Calculated properties

- Ruddlesden-Popper Sr3Fe2O6: r2SCAN+U, quasi-harmonic to first order αV/3 (300 K, r2SCAN+U) 11.8 ppm/K, r2SCAN+U mean CLTE, 300 K to 1000 K 13.1 ppm/K, average Grüneisen parameter at 300 K (r2SCAN+U) 1.68, αK_T at 300 K from r²SCAN+U 4.17 MPa/K; vs measured: linear thermal expansion coefficient 20 10⁻⁶/K (Ruddlesden-Popper, 298 to 1173 K, oxygen-excess)